Simulation summary

ZnEt2 adsorbed on β-Si3N4(0001) with 6.0 OH and 6.0 NH per nm², coverage 0.67 × 10¹⁴ cm⁻², molecular state by r2SCAN+rVV10 (remark: the surface is metastable, as it has a lower form) => length of the shortest adsorbate-to-surface Zn-O bond 2.58 Å, largest Δr(Zn–C) upon adsorption 0.010 Å
ZnMe2 adsorbed on α-cristobalite SiO2(101) with 4.9 single silanols per nm², coverage 0.61 × 10¹⁴ cm⁻², molecular state by r2SCAN+rVV10 => length of the shortest adsorbate-to-surface Zn-O bond 2.37 Å, largest Δr(Zn–C) upon adsorption 0.029 Å